Simulation summary

## rutile O$_2$Sn (P4$_2$/mnm), Zn–Zn complex (Zn$_\text{Sn}$–Zn$_\text{Sn}$), charge -3, spin 1/2, about Cs symmetry, nucleus: Zn with 6 O at 2.01 to 2.15 Å, part of the defect, 2.15 Å from the atom with the most spin
HSE06 results
remark: the isotropic part lacks core polarization
⁶⁷Zn isotropic hyperfine interaction A$_{iso}$: -8.43 MHz
⁶⁷Zn dipolar hyperfine coupling T (A∥ = a$_{iso}$ + 2T): -0.43 MHz

## InGaZnO$_4$ (indium gallium zinc oxide) (P2/m), W–vacancy complex (W$_\text{In}$–V$_\text{Ga}$), Ga and Zn ordered in rows, charge -1, spin 1/2, on the In site with 6 O at a mean 2.19 Å, about C1 symmetry, nucleus: Zn with 4 O at 1.96 to 2.01 Å, 3.62 Å from the atom with the most spin
HSE06 results
remark: sensitive to the k-mesh; the isotropic part lacks core polarization
⁶⁷Zn isotropic hyperfine interaction A$_{iso}$: 5.13 MHz
⁶⁷Zn dipolar hyperfine coupling T (A∥ = a$_{iso}$ + 2T): 0.28 MHz